Calculated properties

According to r2SCAN+rVV10, Cd₄GeSe₆ [Cc] has a ∂Eg/∂p of 4.5 meV/GPa, a calculated slope of Eg versus the natural logarithm of volume of -0.17 eV, a calculated volume deformation potential of the minimum direct band gap of -0.17 eV and a bulk modulus of 37.8 GPa.
At the r2SCAN meta-GGA level, Mn₂Pt₃Zn [P4/mmm] shows an electronic DOS at the Fermi energy of 0.20 per eV per atom.
According to r2SCAN+U+rVV10, Tl₂Mn₂Br₇ [P-1] has a hull distance of 86 meV/atom, a volumetric mass density of 5.31 g/cm^3 and a formation energy with SOC of -0.950 eV/atom.
According to r2SCAN meta-GGA, Hf6ZrTi2 [P6/mmm] has an avg. Bader vol. (Hf) of 23.5 Å^3, an avg. Bader vol. (Zr) of 17.2 Å^3 and an avg. Bader vol. (Ti) of 17.0 Å^3.